First-principles data

Formula, Space group, Method, Remark, Elastic stiffness coefficient c44 [GPa], Poisson's ratio (Voigt–Reuss–Hill average), Isotropic aggregate V_P [km/s], Isotropic aggregate V_S [km/s], Debye temperature (elastic) [K]
TiMn2O6, P-31m, MACE-MPA-0 (machine-learned potential), not the ground state, 111.5, 0.278, 8.244, 4.570, 703.6